First-principles data

At the r2SCAN level, a Ga atom (bonded to 4 O at 1.79 to 1.88 Å) in amorphous form of Ga2O3 (defect-free, quenched sample 8) (remark: such values missed their lab check; a learned potential made the glass; the sign means little, as η is near 1) shows a ⁷¹Ga C_Q of 12.7 MHz and a quadrupole asymmetry parameter η of 0.98.
According to r2SCAN, a Ga atom (with a share of the trapped electrons; neighbours O at 1.87, 1.92 and 1.98 Å; nearest metal Ga at 2.45 Å; 1.82 Å from the defect) at an O vacancy holding one H (charge -1; as H on metal; the missing O was bonded to 3 Ga; nearest metals Ga at 1.7 Å, Ga at 1.8 Å, Ga at 2.2 Å, Zn at 2.9 Å and Ga at 3.1 Å) in Ga-Zn-O in the amorphous phase (Ga:Zn at. ratio 2:1) (remark: such values missed their lab check; a learned potential made the glass; metals trap two of the electrons) has a ⁷¹Ga C_Q of 24.6 MHz and a quadrupole asymmetry parameter η of 0.73.
According to LAK on r2SCAN geometries, a Ga atom (bonded to 5 O; 3.68 Å from the defect) at an O vacancy (charge 0; the missing O was bonded to 2 Ga and 1 Zn; nearest metals Zn at 1.6 Å, Ga at 1.7 Å, Ga at 2.3 Å, Ga at 2.8 Å and Zn at 3.7 Å) in amorphous 1:2:1 indium-gallium-zinc oxide (remark: such values missed their lab check; a learned potential made the glass) has a ⁷¹Ga C_Q of -11.7 MHz.
At the HSE06 on r2SCAN geometries level, a Ga atom (bonded to 4 O at 1.79 to 1.89 Å) (the higher in coupling of 2 such) in amorphous In-Ga oxide (In:Ga = 1:1) (defect-free, quenched sample 5) (remark: such values missed their lab check; a learned potential made the glass) shows a ⁷¹Ga C_Q of -16.0 MHz.
According to r2SCAN, a Ga atom (with a share of the trapped electrons; neighbours O at 1.87, 1.87 and 1.94 Å; nearest metal Zn at 2.53 Å; 1.7 Å from the defect) at an O vacancy holding one H (charge -1; as H on metal; the missing O was bonded to 1 Ga and 3 Zn; nearest metals Zn at 1.5 Å, Ga at 1.7 Å, Zn at 2.0 Å, Zn at 2.3 Å and Ga at 3.5 Å) in amorphous 1:3:6 indium-gallium-zinc oxide (remark: such values missed their lab check; a learned potential made the glass; metals trap two of the electrons, and in HSE06 such forms are almost never as stable as charge +1) has a ⁷¹Ga C_Q of 15.4 MHz and a quadrupole asymmetry parameter η of 0.38.
At the r2SCAN level, a Ga atom (bonded to 5 O at 1.88 to 2.06 Å) in amorphous Ga-Zn oxide (Ga:Zn = 5:1) (defect-free, quenched sample 3) (remark: such values missed their lab check; a learned potential made the glass) shows a ⁷¹Ga C_Q of 20.4 MHz and a quadrupole asymmetry parameter η of 0.23.
At the HSE06 on r2SCAN geometries level, a Ga atom (bonded to 6 O at 1.91 to 2.29 Å) in In-Ga-O in the amorphous phase (In:Ga at. ratio 1:2) (defect-free, quenched sample 3) (remark: such values missed their lab check; a learned potential made the glass) shows a ⁷¹Ga C_Q of -8.1 MHz.
At the r2SCAN level, a Ga atom (bonded to 4 O at 1.84 to 1.91 Å) in amorphous 3:2:1 indium-gallium-zinc oxide (defect-free, quenched sample 6) (remark: such values missed their lab check; a learned potential made the glass) shows a ⁷¹Ga C_Q of 18.9 MHz and a quadrupole asymmetry parameter η of 0.84.
According to LAK on r2SCAN geometries, a Ga atom (bonded to 5 O; 2.98 Å from the defect) at an O vacancy holding one H (charge -1; as H on metal; the missing O was bonded to 2 In and 1 Ga; nearest metals Ga at 1.9 Å, In at 2.1 Å, In at 2.3 Å, In at 3.2 Å and Ga at 3.3 Å) in In-Ga-O in the amorphous phase (In:Ga at. ratio 2:1) (remark: such values missed their lab check; a learned potential made the glass; metals trap two of the electrons, and in HSE06 such forms are almost never as stable as charge +1) has a ⁷¹Ga C_Q of 9.5 MHz.
At the HSE06 on r2SCAN geometries level, a Ga atom (with a share of the trapped electrons; neighbours O at 1.89, 1.91 and 1.96 Å; nearest metal Ga at 2.49 Å; 2.65 Å from the defect) at interstitial H (charge -1; as a hydroxyl; nearest metals In at 2.3 Å, Ga at 2.5 Å, Ga at 2.6 Å, Ga at 2.7 Å and Zn at 3.0 Å) in amorphous 2:3:1 indium-gallium-zinc oxide (remark: such values missed their lab check; a learned potential made the glass; metals trap two of the electrons, and in HSE06 such forms are almost never as stable as charge +1; includes a lasting rearrangement of the glass) shows a ⁷¹Ga C_Q of -24.0 MHz and a quadrupole asymmetry parameter η of 0.29.
According to r2SCAN, a Ga atom (bonded to 4 O; to 5 O without the defect; 2.17 Å from the defect) at an O vacancy (charge 0; the missing O was bonded to 3 Ga; nearest metals Ga at 1.7 Å, Ga at 2.2 Å, Ga at 2.2 Å, Ga at 3.4 Å and Ga at 3.5 Å) in In-Ga-O in the amorphous phase (In:Ga at. ratio 1:5) (remark: such values missed their lab check; a learned potential made the glass; includes a lasting rearrangement of the glass) has a ⁷¹Ga C_Q of -18.3 MHz and a quadrupole asymmetry parameter η of 0.58.
According to LAK on r2SCAN geometries, a Ga atom (bonded to 4 O; 3.98 Å from the defect) at interstitial H (charge +1; as a hydroxyl; nearest metals Zn at 2.4 Å, Ga at 2.6 Å, In at 2.7 Å, Ga at 2.9 Å and Ga at 3.3 Å) in amorphous In-Ga-Zn oxide (In:Ga:Zn = 1:4:1) (remark: such values missed their lab check; a learned potential made the glass) has a ⁷¹Ga C_Q of -12.4 MHz.
At the r2SCAN level, a Ga atom (bonded to 4 O; 2.80 Å from the defect) at interstitial H (charge +1; as a hydroxyl; nearest metals Zn at 2.3 Å, Zn at 2.4 Å, Ga at 2.8 Å, Zn at 3.1 Å and Ga at 3.2 Å) in amorphous In-Ga-Zn oxide (In:Ga:Zn = 1:1:2) (remark: such values missed their lab check; a learned potential made the glass; the sign means little, as η is near 1) shows a ⁷¹Ga C_Q of 11.5 MHz and a quadrupole asymmetry parameter η of 0.90.